First-principles data

## hexagonal potassium niobium sulfide KNbS₂ (P6̄m2)
LDA results
formation energy from the elements: -1.4 eV/atom

## Mg5OTe4 (I-4m2)
r²SCAN results
formation energy from the elements: -1.3 eV/atom